DFT results

Within DFT-r2SCAN, Cu3ScIr2O6 (P63/mcm, No. 193) is found to have a magnetic moment of 0.0 μB/atom.
Within r²SCAN+rVV10, TiO2(CO2) (P-1, No. 2) is found to have a magnetic moment of 0.0 μB/atom.
Within DFT-r2SCAN, BaSrIn2Se5 (Cmcm) is found to have a magnetic moment of 0.0 μB/atom.
Li2Ba2Mn6P4OSe2 (I4/mmm, No. 139) was studied in DFT-r2SCAN, where its magnetic moment equals 0.0 μB/atom.
Li13Mn4(PO4)3P4 (I-42m, No. 121) was studied in DFT-HSE06, where its magnetic moment equals 0.0 μB/atom.
Within DFT-r2SCAN, MoGaAs (Fdd2, No. 43) is found to have a magnetic moment of 0.0 μB/atom.
Hf2SnO5 (R3m) was studied in r²SCAN+rVV10, where its magnetic moment equals 0.0 μB/atom.
Within r²SCAN+rVV10, BiCu3SnS4 (Pm) is found to have a magnetic moment of 0.0 μB/atom.
Co3RhIn4 (Im-3m) was studied in DFT-r2SCAN, where its magnetic moment equals 0.1 μB/atom.
MnTi2O6 (Pbcn, No. 60) was studied in DFT-HSE06 (remark: the magnetic order is undecided), where its magnetic moment equals 0.3 μB/atom.
MnNb6O4 (P4/mmm, No. 123) was studied in DFT-PBEsol, where its magnetic moment equals 0.0 μB/atom.
NiAsO3 (R-3, No. 148) was studied in r²SCAN+U, where its magnetic moment equals 0.4 μB/atom.